DFT-HSE06 run on •In≡P2O dangling bond with an added F, near the Al2O3/InP(001) interface with In termination, 0.4 Å into the InP from interface 1, the upper cation-terminated (001) face of InP against Al2O3 (remark: one site in one model; the site was built around H, so may be tight; a lower structure may be missing; the passivant also bonds to other atoms; not checked against measurements) finished: binding energy of F relative to a free F atom (positive if bound), charge state 0 before and after binding = 5.07 eV, E_bind(F) (isolated-atom reference, exothermic positive, EF = E_CBM of InP) = 5.07 eV
HSE06 ΔSCF on r2SCAN+rVV10 geometries run on hydroxylated monoclinic ZrO2(001), with 7.5 bridging OH per nm², C atom (in C9H21O3Ti; bonded to 3 H and C; one of 6 alike) of the adsorbed product of the step O-H* + Ti(OiPr)4 → O-Ti(OiPr)3* + iPrOH, coverage 0.93 per nm² (remark: not checked against measurements; the product may have lower forms) finished: core-level C 1s binding-energy shift (relative to C bonded to 3 H and C in gaseous Ti(OiPr)4) = -0.44 eV
DFT-r2SCAN run on a-InGaZnO (In:Ga:Zn = 2:3:1), In atom (bonded to 5 O; 2.84 Å from the defect) at an O vacancy (charge 0; the missing O was bonded to 2 In, 1 Ga and 1 Zn; nearest metals In at 1.9 Å, Ga at 2.2 Å, Zn at 2.4 Å, In at 2.8 Å and Ga at 3.5 Å) (remark: such values missed their lab check, which had only other elements; a learned potential made the glass) finished: QCC C_Q for In-115 = 187 MHz, quadrupolar asymmetry parameter ηQ = 0.34
PBE0-D3(BJ) on r2SCAN+rVV10 geometries run on Si-rich hydrogenated amorphous silicon nitride (a-SiN:H, 13 at.% H, Si52N56H16 supercell), reaction Si-H + H2 → Si-H + H2 of one molecule with one Si-H bond, mean over 3 typical bonds (remark: barely checked against measurements; the glass is a bond-switching model; probably about 0.2 eV too low, to judge by coupled cluster on molecules) finished: reaction barrier measured from the free molecule and the empty glass = 2.47 eV, activation energy Ea from the lowest-energy pre-reaction state at the bond = 2.44 eV
r2SCAN+rVV10//rev-vdW-DF2 run on COOH on the hfac-covered Ru(0001) surface (1.3 hfac nm⁻²), 1.59 nm² cell, hfac: hexafluoroacetylacetonate (remark: the same calculation in rev-vdW-DF2 missed its lab check on clean surfaces; the clean surface's cell may differ in width) finished: ΔΔE_ads vs. clean surface (positive = weaker binding) = -0.08 eV
r2SCAN on r2SCAN+rVV10 geometries run on amorphous InGaZnO4 with a surface OH density of 6.9 nm⁻², C atom (bonded to 3 H and N; C-N 1.46 Å; one of 2 alike) of intact adsorbed Hf(NEtMe)4, coverage 0.43 per nm² (remark: one small patch, and a learned potential made the glass; the surface is metastable, as it has a lower form; at best metastable, as a reacted form is lower) finished: ground-state Bader charge of C = 0.31 e, final-state partial charge on C from Bader analysis, including the charge of the core hole = -0.76 e, adsorbate Bader electron gain in the core-hole state (overstates charge transfer) = 0.09
PBEsol on HSE06 geometries run on zinc blende GaP [No. 216], O substituting for P neighboring Zn substituting for Ga, charge -1, spin 1/2, about Cs symmetry, nucleus: Ga with 4 P at 2.36 to 2.37 Å, 3.94 Å from the atom with the most spin (remark: this charge is never the stable one) finished: net spin within the atom's Voronoi cell = 0.021 electrons
r2SCAN-D4//ωB97X-D3(BJ) run on reactant complex of the gas-phase protolysis Pt(CH3)2(cod) + H2O2 → Pt(CH3)(OOH)(cod) + CH4, singlet; cod: 1,5-cyclooctadiene (remark: not checked against measurements) finished: 298 K enthalpy referenced to the isolated reactants = -32.7 kJ mol⁻¹